Computed values

| Compound | Symmetry | Method | Electron mass (at 16° from [110]) [m_e] | Electron mass (at 25° from the normal to the bc plane) [m_e] | Electron mass (at 17° from c) [m_e] |
|---|---|---|---|---|---|
| Mg2(Se2O5)(SeO3) | P-1 | r2SCAN | 3.4 | 4.4 | 13 |